Computed values

Formula & Symmetry & Method & Remark & Result \\
\hline
samarium cobalt hydride (SmCoH$_{6}$) & No. 166 & r²SCAN shifted to the HSE06 gap & 4f levels left out & direct absorption onset at α = 1 μm⁻¹ 3.57 eV; calculated blueshift of the absorption onset from the bandgap 0.97 eV; direct absorption onset at α = 10 μm⁻¹ 3.92 eV; coefficient of direct absorption for 589 nm light 0.00 per μm; ideal solar cell efficiency for a 0.5 μm thick absorber with direct absorption only 0.7 % \\
Zn-Ga-Al compound Zn$_{5}$Ga$_{2}$Al$_{2}$ & No. 74 & r2SCAN & - & D(E$_{F}$) 0.31 per eV per atom \\
C11H17NO3 & P1 & r²SCAN+rVV10 & - & B/G 1.81; longitudinal wave velocity 3.87 km s⁻¹; speed of sound (transverse waves) 2.18 km s⁻¹; mean sound velocity v$_{m}$ 2.43 km s⁻¹; Debye temp. 357 K; κ$_{min}$ 1.1 W/m-K \\
holmium aluminum germanide (HoAlGe) & No. 63 & r2SCAN & metallic, and in good metals electrons carry most of the heat & B/G 1.43; longitudinal wave velocity 4.88 km s⁻¹; speed of sound (transverse waves) 2.93 km s⁻¹; mean sound velocity v$_{m}$ 3.25 km s⁻¹; Debye temp. 357 K; κ$_{min}$ 0.82 W/m-K \\
Sc-Mg-Hf compound Sc$_{4}$MgHf$_{2}$ & No. 166 & r2SCAN & - & worst-axis resistivity scaling figure of merit ρ$_{0}$ × λ 479 ×10⁻¹⁶ Ω m² \\
Ba-Zn-Ga compound Ba$_{2}$Zn$_{2}$Ga & No. 12 & r2SCAN & - & incompressibility 25 GPa \\
rubidium tin bismuth antimonide (Rb$_{2}$Sn$_{2}$BiSb) & No. 156 & r²SCAN+rVV10 & - & hole effective mass in the ab plane 0.58 m_e; hole effective mass along the c axis 0.13 m_e \\
chromium iridium phosphide (CrIr$_{5}$P) & No. 123 & r2SCAN & - & average interband ε₂ between 800 and 2500 nm 56 \\
ZrNb2Si & Cmcm & r2SCAN & - & unscreened intraband plasma energy 3.23 eV; lowest principal unscreened plasma frequency 2.74 eV; position of the lowest plasmon resonance 18.44 eV; total solar absorptance of an opaque surface 43 %; daylight transmission at 10 nm thickness 21 %; hyperbolic window width 0.00 eV \\
Sc-Ir-Au compound Sc$_{5}$IrAu$_{4}$ & No. 123 & r2SCAN & - & position of the reflectivity dip 480 nm; dip reflectivity R$_{dip}$ 25 % \\
ScMoB3 & Cmcm & r2SCAN & - & mean net atomic charge of Sc from Bader analysis 1.57 e; mean net atomic charge of Mo from Bader analysis 0.72 e; mean net atomic charge of B from Bader analysis -0.76 e \\
barium calcium phosphide (Ba$_{2}$CaP$_{2}$) & No. 14 & r²SCAN+rVV10 & - & EFG V$_{zz}$ (Ca) 1.25 ×10²¹ V/m²; η of the EFG at Ca 0.32; magnitude of the Ca quadrupole coupling constant 1.23 MHz; position of the highest-frequency peak in the calcium NQR spectrum 0.261 MHz \\
Ti-Mn-Pt compound TiMn$_{4}$Pt$_{15}$ & No. 123 & r2SCAN & - & abs(m$_{spin}$) on Mn (SOC) 4.07 μ_B; net spin magnetic moment including spin–orbit interaction 18.33 μB per formula unit \\
Tl$_{3}$(B$_{12}$H$_{12}$)Cl & No. 166 & r2SCAN & - & Cl 3p electron count per atom (filled states) 5.5; occupied Cl 3p band center relative to the valence band maximum -0.52 eV \\
Rb$_{4}$La$_{3}$SbS$_{8}$ & No. 166 & r²SCAN+rVV10 & - & EFG V$_{zz}$ (La) 7.47 ×10²¹ V/m²; η of the EFG at La 0.21; magnitude of the La quadrupole coupling constant 37.2 MHz; position of the highest-frequency peak in the lanthanum NQR spectrum 7.94 MHz; EFG V$_{zz}$ (Sb) -2.62 ×10²¹ V/m²; η of the EFG at Sb 0.00 \\
KInGe$_{2}$Cl$_{8}$ & No. 2 & r²SCAN+rVV10 & - & hull distance 47 meV per atom; cohesion energy 3.17 eV/atom; density 2.97 g/cm^3 \\